DFT results

freestanding Hf$_{0.5}$Zr$_{0.5}$O$_2$ membrane with (110) faces and 6 cation layers, derived from the tetragonal P42/nmc polymorph, 1 NH-for-O substitution(s) per 26 Å² surface cell on each side, layer-by-layer Hf/Zr ordering, indices of the 3.6 × 3.6 × 5.2 Å bulk cell | one-shot HSE06 on r²SCAN+rVV10 orbitals and geometries (remark: not checked against measurements; it may have no barrier to the lower form; only metastable) | E$_{surf}$ (mean of both faces, relative to the crystal and free NH3 and H2O at 0 K): 2.32 J/m2 | excess energy over the bulk monoclinic (P21/c) polymorph and free NH$_3$ and H$_2$O molecules at 0 K: 758.2 meV per cation | energy of reaction of the bare film with NH$_3$ to release H$_2$O, per O replaced by NH (exothermic if negative): 0.826 eV
a free-standing (111) film of 5 cation layers cut from cubic (Fm-3m) ZrO2, at -3% biaxial strain, bare, held to its symmetry | r²SCAN on r²SCAN+rVV10 geometries (remark: not checked against measurements; keeps its phase only while its symmetry is held) | E$_{surf}$ (mean of both faces, relative to the equally strained crystal): 0.75 J/m2 | ΔE vs. unstrained bulk m-phase (P21/c): 433.3 meV per cation | absolute electrostatic potential energy difference between the vacuum regions on either side of the slab: 0.00 eV